Calculated properties

When As on the Sc site in wolframite-type ScNbO4 (1 in 4) is calculated with PET-OMat-S (machine-learned potential), the substitution energy is 6.9 eV.